DFT results

- Co2Pt2Ni3 intermetallic in #12: EAM (force field) lowest zone-center optical phonon frequency (negative if imaginary) 83.21 cm^-1
- gallium niobium oxide (GaNbO4) in #109: PBEsol lowest zone-center optical phonon frequency (negative if imaginary) 36.88 cm^-1
- NiCuAl2 in Fm-3m: PET-OMat-S (machine-learned potential) lowest zone-center optical phonon frequency (negative if imaginary) 143.2 cm^-1
- Mg2CdSe2Te in #36: PET-OMAD-S (machine-learned potential) lowest zone-center optical phonon frequency (negative if imaginary) 35.54 cm^-1
- rubidium potassium niobium oxide (RbK2NbO4) in #121: PBEsol lowest zone-center optical phonon frequency (negative if imaginary) 63.11 cm^-1, average electronic part of the relative permittivity 2.622, n∞ (orientational average) 1.619, ne − no -0.021
- TiMnGaC in P63mc: MACE-MPA-0 (machine-learned potential) lowest zone-center optical phonon frequency (negative if imaginary) 75.27 cm^-1
- K2N2Cl in C2/m: PET-MAD-S 1.6 (machine-learned potential) lowest zone-center optical phonon frequency (negative if imaginary) 105.8 cm^-1
- Cu3InSe4 in I-42m: SevenNet-0 (machine-learned potential) lowest zone-center optical phonon frequency (negative if imaginary) 54.93 cm^-1
- YCo2BGe in I4mm: MACE-MPA-0 (machine-learned potential) lowest zone-center optical phonon frequency (negative if imaginary) 136.1 cm^-1
- Zr2TiVC4 in R3m: PET-MAD-S 1.6 (machine-learned potential) lowest zone-center optical phonon frequency (negative if imaginary) 132.5 cm^-1
- Ba2Pt6GeAs in #166: PBEsol lowest zone-center optical phonon frequency (negative if imaginary) 42.23 cm^-1
- Si2CSn in #42: PET-OMat-S (machine-learned potential) lowest zone-center optical phonon frequency (negative if imaginary) 142.0 cm^-1
- Ga2BAs2Sb in #44: PET-MAD-S 1.6 (machine-learned potential) lowest zone-center optical phonon frequency (negative if imaginary) 90.18 cm^-1
- Ag5Cu4 intermetallic in #69: PBEsol lowest zone-center optical phonon frequency (negative if imaginary) 49.81 cm^-1
- lanthanum platinum gold silicide (LaPtAuSi2) in #129: PET-OMat-S (machine-learned potential) lowest zone-center optical phonon frequency (negative if imaginary) 59.84 cm^-1
- MgZr3Ti2 in P4/mmm: EAM (force field) lowest zone-center optical phonon frequency (negative if imaginary) 70.28 cm^-1
- Cd4ZnSTe4 in #44: PBEsol lowest zone-center optical phonon frequency (negative if imaginary) 28.20 cm^-1
- Co3PtPd in R3m: SevenNet-0 (machine-learned potential) lowest zone-center optical phonon frequency (negative if imaginary) 47.81 cm^-1
- hafnium zinc carbide (Hf2ZnC) in #194: PET-MAD-S 1.6 (machine-learned potential) lowest zone-center optical phonon frequency (negative if imaginary) 38.39 cm^-1
- magnesium mercury zinc telluride (MgHg2ZnTe4) in #160: PET-MAD-S 1.6 (machine-learned potential) lowest zone-center optical phonon frequency (negative if imaginary) 18.22 cm^-1
- InAl3N2P2 in #156: PBEsol lowest zone-center optical phonon frequency (negative if imaginary) 49.45 cm^-1
- hafnium tantalum carbide (Hf2Ta2C3) in #160: PET-OMAD-S (machine-learned potential) lowest zone-center optical phonon frequency (negative if imaginary) 70.64 cm^-1
- BiAsTe3 in #11: PBEsol lowest zone-center optical phonon frequency (negative if imaginary) 27.67 cm^-1
- CuSbSe in Pmn21: PBEsol lowest zone-center optical phonon frequency (negative if imaginary) 54.38 cm^-1
- Ti3Ru2Au intermetallic in #123: PET-OMat-S (machine-learned potential) lowest zone-center optical phonon frequency (negative if imaginary) 62.07 cm^-1
- HfIr2In intermetallic in #139: PET-MAD-S 1.6 (machine-learned potential) lowest zone-center optical phonon frequency (negative if imaginary) 118.4 cm^-1
- lithium thallium mercury telluride (LiTlHgTe2) in #12: PBEsol lowest zone-center optical phonon frequency (negative if imaginary) 15.26 cm^-1
- Y2RuFe3 intermetallic in #194: PBEsol lowest zone-center optical phonon frequency (negative if imaginary) 82.94 cm^-1
- Ba2PN3 in Cmcm: PET-OMat-S (machine-learned potential) lowest zone-center optical phonon frequency (negative if imaginary) 69.01 cm^-1
- silver tin telluride (Ag2SnTe3) in #36: PBEsol lowest zone-center optical phonon frequency (negative if imaginary) 19.75 cm^-1
- CoNi3Cu4 in R3m: PBEsol lowest zone-center optical phonon frequency (negative if imaginary) 51.33 cm^-1
- CdGaSbSe in R3m: PET-OMAD-S (machine-learned potential) lowest zone-center optical phonon frequency (negative if imaginary) 37.41 cm^-1